Computed values

At the level of a mean-field microkinetic model on rev-vdW-DF2 (worse than guessing on published processes), two-step (AB) thermal ALD of W on single-crystal W(110), A = WBr5, B = H2 (doses: 10 Pa for 2 s then 100 Pa for 10 s, with 5 s purges) (remark: this model missed its lab check; depends on steps whose barriers are unknown; no growth of W; that may be false, as this functional puts deposition too far uphill) shows a net W growth per cycle (100 °C) of 0.00 atoms/nm², a net W growth per cycle (200 °C) of 0.00 atoms/nm² and a net W growth per cycle (300 °C) of 0.00 atoms/nm².